amorphous In-Ga-Zn-O (In:Ga:Zn = 1:1:2), O atom (bonded to 1 Ga and 3 Zn; 3.23 Å from the defect) at interstitial H (charge +1; as a hydroxyl; nearest metals Zn at 2.5 Å, Zn at 2.6 Å, In at 2.8 Å, Zn at 2.8 Å and Zn at 2.9 Å); r2SCAN (remark: not checked against measurements; a learned potential made the glass; without the cell's charged background, about 0.2 eV higher per unit of positive charge; with the core hole its sign may differ); initial-state O 1s binding-energy shift (relative to its element's mean in the defect-free film) 0.33 eV; initial-state O 1s binding-energy shift (relative to the same atom without the defect) -0.07 eV
gaseous Sn(OAc), name: (acetato)tin; ωB97M-V//ωB97X-D3(BJ); Sn 5p share of the extra electron's orbital in the rearranged anion 97 %; root-mean-square radius of the extra electron's orbital in the rearranged anion 2.1 Å
N on O's site in amorphous In-Ga-Zn oxide (In:Ga:Zn = 5:1:3), charge -1, as a nitride ion, with N bonded to Zn at 1.94 Å, Zn at 1.99 Å, In at 2.06 Å, In at 2.13 Å; r2SCAN (remark: a learned potential made the glass); highest harmonic wavenumber of the defect's atoms, with the host held 663 cm-1; Bader charge of that N -1.48 e
AlMe2Cl adsorbed on bare rutile GeO2(110), coverage 0.93 per nm², reacted: split into AlCH3Cl (on O) and CH3 (on Ge), 1 Al-C bond opened; r²SCAN+rVV10 (remark: not checked against measurements; depends on the slab's thickness; counts from the monomer, though the vapour can be largely dimers; other products may be lower); reactive adsorption energy from the gas (negative if exothermic) -3.75 eV
amorphous TiO₂ surface bearing 4.1 OH groups per nm², HfCl4 adsorbed on a full inhibitor layer of pyridine (bound by pyridine + H* → C5H6N*; 1.4 per nm²), 1.46 nm² cell; transition-state theory on r²SCAN+rVV10 (remark: not checked against measurements; one patch of a glass that a learned potential made; the reference layer relaxed to a lower form; with estimated vibrations); Arrhenius activation energy of molecular desorption (250 °C) 1.64 eV; log10 of the prefactor of molecular desorption in s⁻¹ (250 °C) 17.8; log10 of the rate constant of molecular desorption in s⁻¹ (150 °C) -1.7; log10 of the rate constant of molecular desorption in s⁻¹ (250 °C) 2.0; log10 of the rate constant of molecular desorption in s⁻¹ (350 °C) 4.6
the fcc Rh(111) / 7 atomic planes of bcc Mo(110) / fcc Rh(111) junction, listed from the bottom up, matched at 6:5:6 surface cells, strained by up to 3%, each crystal's close-packed rows turned from the last one's by 19° then 19°, the two leads twinned; PBEsol + Landauer transport (remark: the same calculation in r2SCAN missed its lab check on sharp joins of pure metals; an idealized interface); specific resistance 1.85 fΩ m²; mean electron reflection probability 80.4 %; Landauer conductance per area 0.4358 ×10¹⁵ S/m²
the reaction CH3N(C)CH2CH* → CH3N(C)CH2C* + H* on Al/Co-terminated CoAl(110); rev-vdW-DF2 (remark: the program warned about an electronic state); C-H distance in the transition state (breaking bond) 1.54 Å; magnitude of the transition state's imaginary frequency (rigid slab) 648 cm-1; net Bader charge on the adsorbate in the transition state -1.33 e; zero-point correction to the forward barrier -0.09 eV
Si-for-Al substitution at the (21-30) 180° domain wall of wurtzite-structure AlN, an IDB* with a kink every 2½ cells, whose step moves those kinks, charge +1, one defect per 123 Å² of wall; r²SCAN+rVV10; shortest bond of Si (at its best place at the wall) 1.76 Å; Bader charge of Si (at its best place at the wall) 3.16 e; shortest bond of Si (in its preferred domain) 1.77 Å; Bader charge of Si (in its preferred domain) 3.15 e
beta-Si₃N₄, Feᵢ defect, charge +1, 3 unpaired electrons, no free-carrier scattering, averaged over directions; r²SCAN + T-matrix and Boltzmann transport (remark: this method missed its lab check on dopants that give free carriers; the defect's scattering is probably a little low; leaves out scattering by the defect's spin or reorientation; this method makes the pure crystal's conductivity far too high; a defect's relative effect may be much too large); threshold defect concentration (lowering the lattice thermal conductivity at 300 K by 10%) 1.2e+19 cm⁻³; threshold defect concentration (lowering the lattice thermal conductivity at 300 K by 50%) 3.5e+20 cm⁻³
CO₂ on clean Rh(111), coverage 1.01 per nm², intact; r²SCAN+rVV10; net Bader charge on the adsorbate -0.50 e; work function change on adsorption 0.53 eV
isolated Lu⁰–Os⁰ atom pair, lowest electronic state found, classical scattering by the repulsive part of the potential, Os striking Lu at rest, by laboratory energy; scalar-relativistic r²SCAN (remark: not checked against measurements); nuclear stopping cross section (at 209 eV) 513 eV Å²; nuclear stopping cross section (at 626 eV) 1060 eV Å²; nuclear stopping cross section (at 2087 eV) 2190 eV Å²; nuclear stopping cross section (at 6262 eV) 3920 eV Å²
gas-phase reaction Ru(chd)(CO)2 + Si(OH)(CH3)(OSiH3)2 → RuH(OSi(CH3)(OSiH3)2)(chd)(CO)2, second reactant: a molecular model of a silanol beside a methyl; surface modeled: a low-k organosilicate; chd: 1,3-cyclohexadiene; r²SCAN-D4//ωB97X-D3(BJ) (remark: not checked against measurements; part of the path wasn't followed, so the barrier may be higher); activation enthalpy at 298 K (from separated reactants, singlet path) 54.2 kJ/mol